DFT results

Task: estimate the PBEsol on HSE06 geometries result for Fe on Ga's site next to a vacancy of N in wurtzite GaN in P63mc (charge +3, spin 5/2, about C3v symmetry, nucleus: Ga with 4 N at 1.93 to 1.95 Å, 5.0 Å from the atom with the most spin, mean of 3 alike).
Answer: quadrupole coupling eQVzz/h of ⁶⁹Ga -7.73 MHz and net spin on the atom (in its Voronoi cell) 0.001 electrons

Q: What does transition-state theory on r²SCAN+rVV10 give for the reaction aniline → NHPh* + H* (by N-H scission, opening one of the surface's Si-O bonds) on dried a-SiO2 substrate with strained Si exposed at the surface and free OH at 1.4 groups/nm² (in-plane cell area 1.45 nm², pressure of the gas 10 Pa) (remark: this method missed its lab check on sticking probabilities; one patch of a glass that a learned potential made; the slab has a lower form)?
A: The Arrhenius activation energy of the reaction from the adsorbed state (250 °C) is 0.59 eV, the log10 of the prefactor of the reaction from the adsorbed state in s⁻¹ (250 °C) is 13.1, the log10 of the rate constant of the reaction from the adsorbed state in s⁻¹ (250 °C) is 7.4, the log10 of the reverse rate constant in s⁻¹ (250 °C) is 4.4 and the log10 of the forward rate per site in s⁻¹, ignoring the reverse reaction (250 °C) is 4.4.

Q: What does scalar-relativistic LDA give for an isolated pair of neutral Tc and I atoms (lowest electronic state found, relative to the separate atoms) (remark: not checked against measurements)?
A: The interaction energy (1.4 Å apart) is 47.65 eV, the interaction energy (1.5 Å apart) is 30.16 eV, the interaction energy (1.6 Å apart) is 18.63 eV, the interaction energy (1.8 Å apart) is 5.168 eV, the interaction energy (2 Å apart) is -0.718 eV and the interaction energy (2.2 Å apart) is -3.043 eV.

Task: estimate the PBEsol + Boltzmann transport with a constant mean free path result for PbHgCa in P63/mmc, hexagonal (r2SCAN-optimized geometry) (remark: not checked against measurements).
Answer: transverse orbital magnetoresistance Δρ/ρ (averaged over three axes, with field times mean free path at 100 T nm) 3.4 %, transverse orbital magnetoresistance Δρ/ρ (averaged over three axes, with field times mean free path at 1000 T nm) 64 %, longitudinal orbital magnetoresistance Δρ/ρ (averaged over three axes, with field times mean free path at 100 T nm) 0.98 % and longitudinal orbital magnetoresistance Δρ/ρ (averaged over three axes, with field times mean free path at 1000 T nm) 13 %

Task: estimate the r²SCAN on r²SCAN+rVV10 geometries result for a surface Zn atom (bonded to 3 O, and to O of the adsorbate; 1.6 Å below the adsorbate-free surface's top heavy atom) beside intact adsorbed CoCp(CO)2 on pristine surface of amorphous InGaZnO4 (adsorbate coverage of 0.86 per nm²) (remark: one small patch, and a learned potential made the glass; a bond of the surface opens).
Answer: Bader charge of Zn (ground state) 1.34 e and Bader charge of Zn (with the core hole, counting its charge) 1.94 e

Q: What does HSE06-D3(BJ)//r²SCAN+rVV10 give for the reaction O-H* + HfCpCl3 → O-HfCl3* + CpH (HfCpCl3 = trichloro(cyclopentadienyl)hafnium) on Cu2O(100) with 5.6 bridging OH per nm² (a model of copper's native oxide) (1.43 nm² cell) (remark: r2SCAN+rVV10 missed its lab check on barriers)?
A: The transition-state energy (relative to the separated reactants) is -0.44 eV.

Q: What does HSE06 on r²SCAN+rVV10 geometries give for HfO2:In,Nb (12.5 and 12.5 cat%, respectively) in the monoclinic P21/c phase (σ = 0, single SQS configuration, Hf24In4Nb4O64) (remark: not checked against measurements)?
A: The highest filled level relative to the polar Pca21 phase's (aligned at the anions) is 0.03 eV and the lowest empty level relative to the polar Pca21 phase's (aligned at the anions) is -0.18 eV.

Q: What does r²SCAN+rVV10 give for one He atom on free-standing graphene with a divacancy (at the transition state for passing through)?
A: The harmonic wavenumber of the guest with the sheet held still (highest mode) is 1322 cm-1, the harmonic wavenumber of the guest with the sheet held still (2nd highest mode) is 575 cm-1 and the imaginary wavenumber along the path with the sheet held still is 614 cm-1.

Task: estimate the r²SCAN+rVV10 result for initially clean TiN(100) after adsorption of 1.4 Cl atoms per nm² (surface unit cell of 0.71 nm²).
Answer: work function 4.22 eV and change in work function from the unmodified surface 1.42 eV

Q: What does r²SCAN-D4//PBE0-D3(BJ) give for gaseous [V(nPr)4]2 (remark: a ground state's spin is unsure)?
A: The energy of the triplet relative to the singlet is 0.0 kJ/mol.

Q: What does HSE06 on r²SCAN geometries give for a Zn atom (neighbours O at 1.94, 1.99 and 2.05 Å; H at 1.59 Å; nearest metal Zn at 3.02 Å; 1.59 Å from the defect) at interstitial H (charge -1; as H on metal; nearest metals Zn at 1.6 Å, Zn at 1.7 Å, Ga at 2.8 Å, Zn at 3.3 Å and Ga at 3.3 Å) in amorphous In-Ga-Zn oxide (In:Ga:Zn = 2:1:2) (remark: such values missed their lab check; a learned potential made the glass; usually not the lowest form at this charge)?
A: The quadrupole coupling C_Q of ⁶⁷Zn is 19.5 MHz and the field-gradient asymmetry η is 0.67.

Task: estimate the transition-state theory on rev-vdW-DF2//r²SCAN+rVV10 result for the reaction [C3H7O]* + Ru(EtCp)2 → EtCp* + [C3H7O]Ru(EtCp) (Ru(EtCp)2 = bis(ethylcyclopentadienyl)ruthenium) at a full inhibitor layer of isopropanol (bound by iPrOH → C3H7O* + ½ H2; 3.8 per nm²) on clean Ru(0001) surface (in-plane cell area 1.57 nm², pressure of the gas 10 Pa) (remark: not checked against measurements; from a constrained structure, not a true saddle; the products lie above the transition state; the top may be a constrained point on the way into the layer; with estimated vibrations).
Answer: log10 of the rate constant of the reaction from the adsorbed state in s⁻¹ (250 °C) -6.9

Task: estimate the r²SCAN ΔSCF on r²SCAN+rVV10 geometries result for a surface Ir atom (bonded to 9 Ir, and to Co of the adsorbate; 1.2 Å below the adsorbate-free surface's top heavy atom; one of 2 alike) beside intact adsorbed CoCp(CO)2 on Ir(111)-(2×2) with 0.25 ML of O in fcc sites (adsorbate coverage of 0.98 per nm²) (remark: its lab check passed, but had no case like this; partly dissociated, with a bond stretched by over 18%; at best metastable, as a reacted form is lower; a bond of the surface opens).
Answer: core-level Ir 4f7/2 binding energy (from the Fermi level, calibrated to one measured line) 60.49 eV, core-level Ir 4f7/2 binding-energy shift (relative to the substrate's own line) -0.31 eV, initial-state part of the Ir 4f7/2 shift (relative to the substrate's own line) -0.32 eV and final-state (screening) part of the Ir 4f7/2 shift (relative to the substrate's own line) 0.01 eV

Q: What does HSE06 give for H on Te's site in ZnTe in F-43m (remark: spin-orbit coupling matters here, and is left out; this method missed its lab check)?
A: The transition level above valence band (+1/-1) is 1.43 eV, the transition level below conduction band (+1/-1) is 0.90 eV, the transition level above valence band (-1/-2) is 1.96 eV and the transition level below conduction band (-1/-2) is 0.37 eV.

Task: estimate the ωB97M-V/SMD//B3LYP-D4 result for the silicon nitride wet-etch step in which H2O cleaves the Si-N bond of the model cluster Si(NH2)2(OH)-NHSiH3 in aqueous solution (associative route in pure H₂O, 3 explicit waters in addition to the reactants) (remark: this method missed its lab check; in ωB97M-V/SMD it lies below a neighboring minimum, so is no barrier from that side).
Answer: Gibbs energy of the second transition state relative to the separated reactants (2 H transfers, 25 °C) 55.3 kJ/mol and Gibbs energy of the fourth transition state relative to the separated reactants (H transfer, 25 °C) 26.3 kJ/mol

Task: estimate the HSE06-D3(BJ)//r²SCAN+rVV10 result for the reaction O-H* + Hf(NEt2)4 → O-Hf(NEt2)3* + HNEt2 (first ligand exchange) on hydroxylated α-Al2O3(0001), with 15.3 bridging OH per nm² (1.37 nm² cell) (remark: r2SCAN+rVV10 missed its lab check on barriers; a higher saddle may lie on the way).
Answer: activation barrier (from the adsorbed state) 0.75 eV, transition-state energy (relative to the separated reactants) -0.61 eV and reverse barrier (from the adsorbed products) 0.02 eV

Q: What does HSE06 give for Zn on the La site in A-lanthanum(III) oxide (spin-polarized, total moment 0 μB at charge state -1 and 1 μB at charge state -2) (remark: one charge is never the lowest (negative U); one vibration describes it poorly; from an extrapolated curve; such barriers missed their lab check, and real ones can be far lower)?
A: The classical capture barrier from the configuration-coordinate curves (electron capture at charge -1) is 0.25 eV and the Marcus capture barrier (electron capture at charge -1) is 0.21 eV.

Q: What does rev-vdW-DF2 give for PH/Co(0001)?
A: The shortest bond from adsorbate P to surface Co is 2.15 Å and the P-H bond length within the adsorbate is 1.43 Å.

Task: estimate the r²SCAN+rVV10 result for the etch step *TiF + HF(g) → *TiF-F + H (on 1 OH) (HF splitting its H-F bond; once the site has reacted with 1 HF) on unmodified anatase TiO2(001) (surface unit cell of 1.28 nm²) (remark: not checked against measurements; a barrierless path may exist; a lower path may exist).
Answer: activation barrier (from the adsorbed state) 0.88 eV, transition-state energy (relative to the separated reactants) 0.11 eV and reverse barrier 1.14 eV

Q: What does rev-vdW-DF2 give for the dissociation step *Al(CH3)2 → *Al(CH3) + *CH3 on the (211) facet of Rh (remark: this method missed its lab check)?
A: The activation barrier from the adsorbed reactant is 0.03 eV.

Q: What does a collision-limit estimate on ωB97M-V//PBE0-D3(BJ) give for the gas-phase reaction SnCl3(NiPr2) → SnCl3 + NiPr2 (remark: not checked against measurements)?
A: The log10 of an upper bound on the high-pressure rate constant in s⁻¹ (200 °C) is -7.2, the log10 of an upper bound on the high-pressure rate constant in s⁻¹ (300 °C) is -2.5 and the log10 of an upper bound on the high-pressure rate constant in s⁻¹ (400 °C) is 0.9.

Task: estimate the transition-state theory on r²SCAN+rVV10 result for the reaction C2H3O2* → C2H3O* + O* at a full inhibitor layer of acetic acid (bound by AcOH → C2H3O2* + ½ H2; 7.4 per nm²) on clean W(110) surface (1.48 nm² surface unit cell) (remark: this method missed its lab check on layers' densities and losses; faster ways of decomposing weren't searched; the loss may only thin the layer; the product can fall back, so it assumes a further step that takes 1 s; the products may lie far above their lowest places).
Answer: log10 of the net rate per site in s⁻¹, ignoring competing reactions (150 °C) -23.8, log10 of the net rate per site in s⁻¹, ignoring competing reactions (250 °C) -19.2, log10 of the net rate per site in s⁻¹, ignoring competing reactions (350 °C) -16.1 and log10 of the net rate per site in s⁻¹, ignoring competing reactions (450 °C) -13.9

Task: estimate the LAK on r²SCAN geometries result for an In atom (bonded to 6 O; to 7 O without the defect; 3.61 Å from the defect) at an O vacancy (charge 0; the missing O was bonded to 3 In and 1 Zn; nearest metals Zn at 1.8 Å, In at 1.9 Å, In at 2.1 Å, In at 2.2 Å and In at 3.6 Å) in amorphous In-Ga-Zn-O (In:Ga:Zn = 2:1:1) (remark: such values missed their lab check, which had only other elements; a learned potential made the glass; includes a lasting rearrangement of the glass).
Answer: quadrupole coupling C_Q of ¹¹⁵In -162 MHz

Q: What does PBEsol give for polar orthorhombic (Pca21) HfO2 with Ce on 6.25% of the cation sites (σ = 0, one Hf30Ce2O64 SQS supercell, coherent polarization reversal with polar/spacer layer exchange) (remark: not checked against measurements; another path to the same state is lower)?
A: The switching barrier is 82.2 meV per formula unit.

Q: What does r2SCAN give for an O atom (bonded to 2 In and 1 Zn; 2.79 Å from the defect) at an O vacancy holding one H (charge +1; as H on metal; the missing O was bonded to 4 In; nearest metals In at 2.1 Å, In at 2.1 Å, In at 2.4 Å, In at 2.5 Å and In at 3.6 Å) in amorphous indium-zinc oxide (1:1 In:Zn) (remark: such values missed their lab check; a learned potential made the glass)?
A: The quadrupole coupling C_Q of ¹⁷O is 4.98 MHz and the field-gradient asymmetry η is 0.27.

Task: estimate the r2SCAN result for Ga on Ta's site in ferroelectric LiTaO3 in R3c.
Answer: distance from the Ga atom to its nearest neighbour, O (charge +4) 1.79 Å, displacement of the Ga atom from the lattice site (charge +4) 1.49 Å, distance from the Ga atom to its nearest neighbour, O (charge +3) 1.79 Å, displacement of the Ga atom from the lattice site (charge +3) 1.47 Å, distance from the Ga atom to its nearest neighbour, O (charge -2) 1.94 Å and displacement of the Ga atom from the lattice site (charge -2) 0.01 Å

Task: estimate the RPBE on rescaled r²SCAN geometries result for H in an interstitial position in trinickel aluminide (Ni3Al) in Pm-3m, cubic (H absorbed from H2 gas into its preferred site, coordinated to 6 Ni) (remark: not checked against measurements; run without spin, though r2SCAN would give the crystal moments).
Answer: solution energy (without zero-point energy) -0.28 eV and solution energy (with zero-point energy from r2SCAN) -0.26 eV

Task: estimate the LDA result for polar orthorhombic (Pca21) HfO2 with Be on 6.25% of the cation sites and compensating vacancies on 3.12% of the O sites (stress-free, one quasi-random Hf30Be2O62 cell, single domain, axis 1 the long one and 3 along the polarization as counted from fluorite) (remark: not checked against measurements).
Answer: elastic constant C44 80 GPa, elastic constant C55 77 GPa and elastic constant C66 111 GPa

Task: estimate the RPBE-D3//r²SCAN+rVV10 result for acetylacetone (enol) adsorbed on 4H-SiC(0001), with one H on each top Si atom (coverage 1.02 × 10¹⁴ cm⁻², molecular state) (remark: not checked against measurements).
Answer: adsorption energy (negative if bound) -0.41 eV

Q: What does r²SCAN+rVV10 give for a shorted capacitor of tetragonal (P4mm) BaTiO3 (001) between Ag(001) electrodes (17 cation planes thick, ending in TiO2, fcc Ag strained to fit the film, abrupt single-domain model, at the interface that the polarization points away from) (remark: not checked against measurements)?
A: The distance from the film's outermost cations to the electrode's first plane is 2.50 Å, the buckling of the electrode's first plane is 0.00 Å, the Bader charge of the nearer half of the electrode is 1.17 e/nm², the mean Bader charge of the film's outermost O is -1.23 e and the greatest height of the film's O beyond its outermost cations is 0.15 Å.

Task: estimate the ωB97M-V//ωB97X-D3(BJ) result for the gas-phase ligand exchange IrCp(CO)2 + AlCl3 → IrCl(CO)2 + AlCpCl2 (remark: not checked against measurements; one step's saddle wasn't found in DFT).
Answer: transition-state enthalpy at 298 K (relative to the separated reactants, singlet path, step 2 of 2) 24.7 kJ/mol

Q: What does ωB97M-V//ωB97X-D3(BJ) give for the dissociative (e,2e) reaction of gas-phase FeCl2(CO)2 leading to neutral FeCl(CO)2 and the Cl⁺ ion (remark: not checked against measurements; a ground state's spin is unsure)?
A: The thermochemical threshold energy at 0 K is 16.46 eV.